## disordered RuO2 adlayer on Ru(0001) with surface OH coverage of 3.8 per nm² (model of native RuOx on Ru), reaction SiMe2(NMe2)2 → SiMe2(NMe2)* + NMe2* (SiMe2(NMe2)2 = bis(dimethylamino)dimethylsilane), 1.57 nm² cell
RPBE//r2SCAN+rVV10 results
remark: not checked against measurements; its electronic state is in doubt; one patch of a glass that a learned potential made
reaction energy with the products still adsorbed and the surface annealed, referenced to the separated reactants: 0.14 eV

## Si (space group Fd-3m, #227), Fe interstitial at the (111) intrinsic stacking fault, charge 0
PBEsol on r2SCAN geometries results
remark: not checked against measurements
segregation energy at the lowest-energy site in the fault (negative = bound): -0.219 eV

## the aqueous cleavage of the Si-O bond of SiF3-OSiF3 (a cluster model of SiO2) by F⁻, 3 further explicit waters, etchant at 1 mol/L, associative path
PBE0-D3(BJ)/SMD//B3LYP-D4 results
remark: this method missed its lab check
ΔG(INT1, adduct) at 25 °C relative to separated reactants: -42.1 kJ mol⁻¹
ΔG_TS2 relative to the free reactants (Si-O bond forming, T = 25 °C): -27.9 kJ mol⁻¹
ΔG(separated reactants → adduct Int2) at 25 °C: -51.0 kJ mol⁻¹
G(TS3) − G(separated reactants) at 25 °C for Si–O bond breaking with 3 H transfers: -13.9 kJ mol⁻¹
relative free energy of the product complex (PC) at 25 °C, with the sum of the isolated reactants set to zero: -44.4 kJ mol⁻¹

## CdTe (space group F-43m, #216), in tension along [100], other stresses relaxed
r²SCAN results
remark: past the first instability in r2SCAN
volume change at 32.5% tensile strain: 9.5 %
volume change at 35% tensile strain: 10.6 %
volume change at 37.5% tensile strain: 11.8 %
volume change at 40% tensile strain: 12.8 %
volume change at 42.5% tensile strain: 13.0 %
volume change at 45% tensile strain: 12.7 %

## ordered In0.75Al0.25As (space group P-43m, #215), Si interstitial (Si_i), an ordered alloy, with the pure elements as reservoirs
rev-vdW-DF2 with HSE06 band edges results
remark: a lower state may be missing; not checked against measurements
formation energy for E_F in the middle of the band gap: 2.39 eV
energetically most favorable charge state, Fermi level halfway between VBM and CBM: 2 e

## cubic Laves phase SrPd2 (space group Fd-3m, #227), r2SCAN structure
r²SCAN results
mean Fermi velocity v_F: 5.29 ×10⁵ m/s

## Al-terminated (110) facet of γ-phase TiAl with adsorbed C atoms, 1.37 nm² cell
rev-vdW-DF2 results
remark: the surface itself rearranges; lies above a mixture of thinner and denser layers in rev-vdW-DF2
work function Φ at 4.4 nm⁻²: 4.20 eV
adsorbate Bader charge, averaged over the adlayer, at 4.4 adsorbates/nm²: -2.37 e
work function Φ at 6.6 nm⁻²: 4.25 eV
adsorbate Bader charge, averaged over the adlayer, at 6.6 adsorbates/nm²: -2.42 e

## elementary step MoF6* + * → MoF5* + F* on Mo(321)
rev-vdW-DF2 results
remark: this method missed its lab check; it probably has a faster way to split; no saddle, as the path falls straight to the products; a reactant or product has no intact minimum; further bonds break past the saddle
top of the proposed energy profile, with the gas-phase reactant as the zero of energy: -3.42 eV

## HfO2/SiO2 on Si(001) (model 2), O atom (bonded to 2 Si at 1.62 to 1.64 Å with an angle of 142°; 0.2 Å into the amorphous HfO2 from the SiO2/HfO2 interface nearest the channel's lower face) in a stack
HSE06 ΔSCF results
remark: atoms' shifts narrowly missed their lab check; one small model of the interface; includes this model's interface dipole
shift in oxygen 1s binding energy from the average for atoms inside the amorphous SiO2 layer atop the channel: -0.40 eV

## ordered GeSe0.75S0.25 (space group P-1, #2), Cl interstitial (Cl_i), an ordered alloy
r2SCAN+rVV10 results
nearest-neighbour Cl–Ge distance, charge state +1: 2.14 Å
nearest-neighbour Cl–Ge distance, charge state -1: 2.26 Å

## ZnO
rev-vdW-DF2 results
remark: not checked against measurements; has imaginary modes
Gibbs formation energy at 200 °C under 1 bar O2, from solid Zn, harmonic phonons: -1.296 eV atom⁻¹
Gibbs formation energy at 300 °C under 1 bar O2, from solid Zn, harmonic phonons: -1.246 eV atom⁻¹
Gibbs formation energy at 400 °C under 1 bar O2, from solid Zn, harmonic phonons: -1.196 eV atom⁻¹

## TiO2(101) (anatase, clean surface), surface O atom (bonded to 2 Ti; level with the surface's top heavy atom; one of 6 alike)
PBEsol ΔSCF on r2SCAN+rVV10 geometries results
O 1s binding energy (referenced to the vacuum level, calibrated to one measured line): 535.68 eV
oxygen 1s core-electron binding energy shift (ΔCEBE) from the same level in the substrate: 0.01 eV

## ZrCl4 adsorbed on β-Si3N4(0001) with 6.0 F and 6.0 NH per nm², coverage 0.67 per nm², intact
RPBE-D3//r2SCAN+rVV10 results
remark: not checked against measurements
adsorption energy, defined as E(adsorbate/surface) − E(surface) − E(free adsorbate): -0.51 eV

## WAlB MAB phase
GGA-PBEsol results
remark: not checked against measurements
a-axis Drude plasma energy squared: 20.5 eV²
squared Drude plasma frequency (ħω_p)² along b: 4.98 eV²
cc component of the squared intraband plasma frequency, (ħω_p,cc)²: 11.8 eV²

## Er-doped polar orthorhombic HfO2 (Pca2₁) with Er on 12.5% of cation sites and charge-compensating vacancies on 3.12% of O sites, stress-free, one quasi-random Hf28Er4O62 cell, single domain, axis 1 the long one and 3 along the polarization as counted from fluorite
r²SCAN results
remark: not checked against measurements
e33: -0.66 C m⁻²
e31: -0.57 C m⁻²
e32: -1.04 C m⁻²
e15: 0.09 C m⁻²
e24: 0.63 C m⁻²

## single Hf atom on Se-deficient freestanding monolayer 1T-PtSe2, one Se atom removed from the top surface, where it lands from above, in a periodic sheet of 47 atoms
r2SCAN+rVV10 results
highest occupied molecular orbital (HOMO) energy with respect to the vacuum on the atom's side of the sheet: -5.46 eV
LUMO energy referenced to vacuum at the atom-bearing face: -4.10 eV

## interstitial O in amorphous Ga-Zn oxide (Ga:Zn = 1:1), at a site where it rests at charge 0 as a peroxide ion, with O bonded to Ga at 1.91 Å, Zn at 2.00 Å, and O bonded to Ga at 1.89 Å, Zn at 2.32 Å
DD-PBE0 results
remark: a learned potential made the glass; not checked against measurements, and a related check on crystals missed; one site in one model
charge-state transition level (0/2-) under the CBM: 1.99 eV
charge-state transition level (0/2-) referenced to the VBM: 2.19 eV

## polar orthorhombic (Pca21) ZrO2 with Ti on 6.25% of the cation sites, (001) film at +3% biaxial strain, one quasi-random Zr30Ti2O64 cell, uniform polarization reversal with oxygen crossing the cation planes, through Pbcm
LDA results
remark: not checked against measurements
activation barrier for ferroelectric switching: 129.1 meV per formula unit
E_reversed − E_initial (dopants fixed in place): 0.2 meV per formula unit
half the switched polarization along c: 73.9 μC/cm2

## CoSi2 (space group Fm-3m, #225), interstitial Ag (Ag_i) diffusion
r²SCAN results
remark: not checked against measurements
ΔE (true interstitial − most stable form, on a host atom's site): 0.68 eV

## the first intermediate in the aqueous cleavage of the Ge-O bond of Ge(OH)3-OSiH3 (a cluster model of SiGe's oxide) by H2SO4, 3 further explicit waters, etchant at 1 mol/L, its parts already together, associative path; at this point: adduct
ωB97M-V/SMD//B3LYP-D4 results
Ge(central)–O(leaving) Wiberg index: 0.74
central Ge atomic charge (IAO): 1.74 e
IAO charge q(O) of the leaving atom: -0.97 e

## wurtzite BeO, O-site vacancy (V_O), in its lowest form at each charge
HSE results
remark: not checked against measurements
formation energy change ΔE_form at the VBM for defect charge +1 and a -1.5% hydrostatic change in cell volume: 33 meV
formation energy change ΔE_form at the VBM for defect charge +1 and a +1.5% hydrostatic change in cell volume: -40 meV
E_form(ε_biax = -2%) − E_form(ε_biax = 0), (001) plane, q = +1, E_F = E_V: 69 meV
E_form(ε_biax = +2%) − E_form(ε_biax = 0), (001) plane, q = +1, E_F = E_V: -19 meV
formation energy change ΔE_form at the VBM for defect charge +1 (uniaxial stress ∥ [100], -1% strain): 10 meV
formation energy change ΔE_form at the VBM for defect charge +1 (uniaxial stress ∥ [100], +1% strain): 0 meV

## the aqueous cleavage of the Si-O bond of Si(OSi(OH)3)2(OH)-OSi(OH)3 (a cluster model of SiO2) by HF, 3 further explicit waters, etchant at 1 mol/L, associative path
r2SCAN-D4/SMD//B3LYP-D4 results
remark: this method missed its lab check; in ωB97M-V/SMD it lies below a neighboring minimum, so is no barrier from that side
Gibbs free energy of TS2 (Si–O bond cleavage with H transfer) relative to the separated reactants at 25 °C: 41.2 kJ mol⁻¹

## amorphous SiO2 with 4.1 OH per nm², C atom (in a molecule with no bond to the surface; bonded to 2 H and 2 C; one of 2 alike) of intact adsorbed BuPO3H2, coverage 0.69 per nm²
HSE06 ΔSCF on r2SCAN+rVV10 geometries results
remark: not checked against measurements; one small patch, and a learned potential made the glass; the surface is metastable, as it has a lower form
core-level C 1s binding-energy shift (relative to C bonded to 2 H and 2 C in gaseous BuPO3H2, 1.52 and 1.52 Å from its heavy neighbours): -0.73 eV

## gaseous MoO(OH)Br2I
ωB97X-D3(BJ) results
molecular dipole moment: 1.95 D